NbIrRhPt (Pmmm, #47) by r2SCAN => ΔHf -0.64 eV per atom
HgZn2S3 (P6_3mc, #186) by PET-OMat-S+D3(BJ) (machine-learned potential) => ΔHf -0.61 eV per atom